Calculated properties

C$_{14}$H$_{18}$Ag$_2$Br$_4$N$_2$ (P2$_1$/c) was studied in r²SCAN+rVV10, where its V$_{zz}$(Ag) equals -2.62 ×10²¹ V/m², its quadrupole asymmetry parameter for silver equals 0.34, its V$_{zz}$(N) equals -1.66 ×10²¹ V/m², its quadrupole asymmetry parameter for nitrogen equals 0.20, its abs(C$_Q$) for N equals 0.821 MHz and its highest-frequency N NQR line equals 0.657 MHz.
Within r2SCAN meta-GGA, BaSeO$_4$ (barium selenate) (P2$_1$/c) is found to have a r²SCAN bandgap excluding SOC of 4.81 eV.
Within r2SCAN meta-GGA, TiPN$_3$ (Amm2) is found to have an enthalpy of formation of -0.97 eV per atom.
Within r2SCAN meta-GGA, Ca$_2$PdPt$_2$ (C2/c) is found to have a mean atomic volume of 20.8 Å³ per atom.
LaPt$_2$Al$_9$ (I4$_1$/amd) was studied in r2SCAN meta-GGA, where its absorptive part of the interband relative permittivity at 3 eV equals 19 and its absorptive part of the interband relative permittivity at 5 eV equals 7.1.
Within r2SCAN meta-GGA, FeZr$_2$S$_4$ (Cm) is found to have an energy above hull (E$_{hull}$) of 25 meV/atom, a cohesive energy E$_c$ of 5.49 eV per atom and a mass density of 4.36 g/cm^3.
RbTiSnCl$_6$ (C2) was studied in r²SCAN+U+rVV10, where its occupation n_4p per Rb atom equals 6.0, its occupied Rb 4p band centre relative to the VBM equals -10.17 eV, its occupation n_3d per Ti atom equals 2.4, its occupied Ti 3d band centre relative to the VBM equals -2.49 eV, its occupation n_5s per Sn atom equals 1.9 and its occupied Sn 5s band centre relative to the VBM equals -4.92 eV.
Within r2SCAN meta-GGA, La$_2$MnAl$_3$ (P6$_3$/mmc) is found to have a Mn–Al nearest-neighbor distance of 2.81 Å and a La–La nearest-neighbor distance of 3.25 Å.
Ca5Bi2As2 (Cmce) was studied in r²SCAN+rVV10, where its partial DOS of Ca 3d states at E$_F$ per eV and Ca atom equals 0.15, its partial DOS of Bi 6s states at E$_F$ per eV and Bi atom equals 0.010, its partial DOS of Bi 6p states at E$_F$ per eV and Bi atom equals 1.00, its partial DOS of As 4s states at E$_F$ per eV and As atom equals 0.006 and its partial DOS of As 4p states at E$_F$ per eV and As atom equals 0.25.
Within r2SCAN meta-GGA, Ti$_3$Ir$_2$In$_3$ (P$\bar{6}$2m) is found to have a partial DOS of Ti 3d states at E$_F$ per eV and Ti atom of 0.51, a partial DOS of Ir 5d states at E$_F$ per eV and Ir atom of 0.11, a partial DOS of In 5s states at E$_F$ per eV and In atom of 0.014 and a partial DOS of In 5p states at E$_F$ per eV and In atom of 0.12.
Within HSE06 hybrid DFT, monoclinic Th2PuN5 (C2/c, no. 15) is found to have a theoretical smallest direct gap of 1.39 eV.
Within r2SCAN meta-GGA, KTlReF6 (P-31c) is found to have a mean atomic volume of 18.8 Å³ per atom.
Co$_2$Ni$_8$Pd (C2/m) was studied in r2SCAN meta-GGA, where its C44 equals 146 GPa, its C55 equals 77.0 GPa, its C66 equals 140 GPa, its C15 equals -21.8 GPa, its C25 equals -9.7 GPa and its C35 equals 26.6 GPa.
Within r2SCAN meta-GGA, SrTaAsO$_6$ (P312) is found to have a C11 of 259 GPa, a C12 of 128 GPa, a C13 of 56.9 GPa, a C33 of 119 GPa, a C44 of 42.1 GPa and a C15 of 19.4 GPa.
Within r²SCAN+rVV10, PbEuI$_4$ (P2/m) is found to have a theoretical band gap of 0.86 eV.
NpAl$_4$ (Imma) was studied in r2SCAN meta-GGA, where its average Bader volume of Np equals 23.2 Å^3 and its average Bader volume of Al equals 17.9 Å^3.